Simulation summary

formula  space group  case  functional  remark  result  measured
PdSi  Pm-3m  -  LDA  -  density of states within about 0.2 eV of the Fermi energy 0.333 states/eV per atom  -
Pt3NiGeSi3  Pm  +2.25% shear strain between [001] and [010]  PBE  -  density of states within about 0.2 eV of the Fermi energy 0.281 states/eV per atom  -
NiAs-type CrTe  P63/mmc  -1% biaxial strain in the (0001) plane  PBE  not the ground state  density of states within about 0.2 eV of the Fermi energy 1.220 states/eV per atom; ⟨vF⟩ 2.944 10⁵ m/s; largest local spin magnetic moment μ_spin 3.326 μB; strain energy 0.798 meV/atom; ⟨σ∥⟩ (tension positive) -0.563 GPa  unstrained CrTe (NiAs type, P63/mmc): ordered moment 2.45 μB (for Cr)
V3PdCu3In  P4mm  -  revPBE  -  density of states within about 0.2 eV of the Fermi energy 0.841 states/eV per atom  -
PtTiN2  R-3m  -  PBE  -  density of states within about 0.2 eV of the Fermi energy 0.621 states/eV per atom; ⟨vF⟩ 3.853 10⁵ m/s  -
SnGe3  R3m  +1% biaxial strain in the (0001) plane  vdW-DF-C09  -  density of states within about 0.2 eV of the Fermi energy 0.061 states/eV per atom  -
Ta3Ga  Cmmm  on the lattice of V3Ga  PBEsol  -  density of states within about 0.2 eV of the Fermi energy 0.631 states/eV per atom; ⟨vF⟩ 6.039 10⁵ m/s  -
niccolite (NiAs)  -  -  r2SCAN+rVV10  -  density of states within about 0.2 eV of the Fermi energy 0.475 states/eV per atom; ⟨vF⟩ 6.575 10⁵ m/s  -
Hf2Ti2CN3  Pmm2  +3.6% shear strain between [010] and [001]  PBE  -  density of states within about 0.2 eV of the Fermi energy 0.366 states/eV per atom; strain energy 6.401 meV/atom; tangential stress 5.265 GPa  -
Li4CuAsF3  P6/mmm  +2.4% shear strain between [0001] and [11-20]  PBEsol  -  density of states within about 0.2 eV of the Fermi energy 0.447 states/eV per atom; strain energy 0.057 meV/atom; tangential stress 0.064 GPa  -
Fe2RhCo  Cmcm  +3% biaxial strain in the (001) plane, other dimensions held  PBE  -  density of states within about 0.2 eV of the Fermi energy 0.926 states/eV per atom; spin polarization ratio near the Fermi energy -70.82 %; largest local spin magnetic moment μ_spin 3.023 μB; ⟨σ∥⟩ (tension positive) 11.13 GPa  -
HfTa3  Cmmm  +1.5% uniaxial strain along [001]  PBE  -  density of states within about 0.2 eV of the Fermi energy 1.482 states/eV per atom  -
In3Ga2NSb4  R3m  -  PBE  -  density of states within about 0.2 eV of the Fermi energy 0.143 states/eV per atom  -
PtPdSi2  Pmc21  -2% uniaxial strain along [001]  rev-vdW-DF2  -  density of states within about 0.2 eV of the Fermi energy 0.246 states/eV per atom; strain energy 3.669 meV/atom; uniaxial stress (tension positive) -3.867 GPa  -
body-centered cubic Al  -  -  PBE  -  density of states within about 0.2 eV of the Fermi energy 0.433 states/eV per atom; total energy with respect to the face-centered cubic phase 100.4 meV/atom  -
CuSn2ZnO4  P4mm  at 2 GPa  rVV10  -  density of states within about 0.2 eV of the Fermi energy 0.237 states/eV per atom  -
ordered W0.5Mo0.5  Ama2  +2.4% biaxial strain in the (010) plane  PBE  -  density of states within about 0.2 eV of the Fermi energy 0.515 states/eV per atom; strain energy 24.30 meV/atom; ⟨σ∥⟩ (tension positive) 9.780 GPa  -
AgIn  Pm  +1.6% biaxial strain in the (001) plane, other dimensions held  PBEsol  doubtful: this method may have relaxed the cell to another structure than the given one  density of states within about 0.2 eV of the Fermi energy 0.313 states/eV per atom  -
SnHgSeTe  Pmm2  +4.5% uniaxial strain along [010]  LDA (VWN)  -  density of states within about 0.2 eV of the Fermi energy 0.235 states/eV per atom; ⟨vF⟩ 6.301 10⁵ m/s  -
AgGaSSe  -  ultrathin sheet, on the lattice of InGaSSe  BLYP  -  density of states within about 0.2 eV of the Fermi energy 0.757 states/eV per atom  -
θ-Ga2Cu  -  on the lattice of Al2Cu  PBE  -  density of states within about 0.2 eV of the Fermi energy 0.337 states/eV per atom  -
NaSb  P63/mmc  started as NiAs type  PBEsol  doubtful  density of states within about 0.2 eV of the Fermi energy 0.482 states/eV per atom; ⟨vF⟩ 3.474 10⁵ m/s  -
PdNb2Te6  -  ultrathin sheet, +0.75% biaxial strain in its plane  rev-vdW-DF2  -  density of states within about 0.2 eV of the Fermi energy 0.295 states/eV per atom; strain energy 0.866 meV/atom; average in-plane stress σ2D (+ tensile, − compressive) 0.467 N/m  -
ZrTa4C5  C2/m  -1.2% biaxial strain in the (001) plane  LDA  -  density of states within about 0.2 eV of the Fermi energy 0.287 states/eV per atom  -
Pt3Hg  Pm-3m  -0.8% biaxial strain in the (111) plane  PBEsol  -  density of states within about 0.2 eV of the Fermi energy 0.975 states/eV per atom; ⟨vF⟩ 3.881 10⁵ m/s; strain energy 1.313 meV/atom; ⟨σ∥⟩ (tension positive) -1.760 GPa  -
Mn2FePtZn4  Pmmm  +2% uniaxial strain along [100], other dimensions held  PBEsol  -  density of states within about 0.2 eV of the Fermi energy 0.650 states/eV per atom; spin polarization ratio near the Fermi energy -53.56 %; largest local spin magnetic moment μ_spin 3.256 μB; strain energy 3.659 meV/atom; uniaxial stress (tension positive) 4.364 GPa  -
YBr  P-3m1  on the lattice of YI  r2SCAN+D3(BJ)  -  density of states within about 0.2 eV of the Fermi energy 1.521 states/eV per atom; ⟨vF⟩ 1.737 10⁵ m/s; stiffness matrix element C11 26.77 GPa; stiffness matrix element C12 16.72 GPa; stiffness matrix element C13 -2.46 GPa; stiffness matrix element C33 -3.07 GPa  -
NaZrS2  R3m  -  r2SCAN  -  density of states within about 0.2 eV of the Fermi energy 0.400 states/eV per atom; ⟨vF⟩ 4.976 10⁵ m/s  -
TaMoGeSi3  P4mm  -  PBEsol  -  density of states within about 0.2 eV of the Fermi energy 0.236 states/eV per atom  -
TaCo2Al  P4/mmm  -  PBEsol  -  density of states within about 0.2 eV of the Fermi energy 0.812 states/eV per atom; ⟨vF⟩ 2.790 10⁵ m/s; spin polarization ratio near the Fermi energy 3.21 %; G_Hill 66.05 GPa; VRH-averaged elastic modulus E 178.3 GPa; stiffness matrix element C11 328.1 GPa  -
LiLaPbP2  Pmmm  -  vdW-DF-cx  -  density of states within about 0.2 eV of the Fermi energy 0.290 states/eV per atom  -
Sr4AuInN2  Amm2  +3.6% uniaxial strain along [100], other dimensions held  PBEsol  -  density of states within about 0.2 eV of the Fermi energy 0.259 states/eV per atom; strain energy 8.744 meV/atom; uniaxial stress (tension positive) 3.146 GPa  -